Q: What does r2SCAN+rVV10 give for an MFM capacitor at V = 0 (film: Pca21 Hf0.5Zr0.5O2 (001), both electrodes: Mo (110)) (8 cation monolayers, ordered alloy, bcc Mo electrodes strained to the film's in-plane lattice, abrupt single-domain, P up relative to a cubic fluorite reference, one O added between cation planes 5 and 6 numbered from the bottom, 1 per 79 Å², neutral supercell) (remark: not checked against measurements; the added atom left the layer that it was put in; the defect may be spread over several sites)?
A: The added-O to nearest-Zr distance (relaxed) is 2.02 Å, the distance from the added O to the nearest O (after relaxation) is 2.52 Å and the added-O to nearest-Hf distance (relaxed) is 2.01 Å.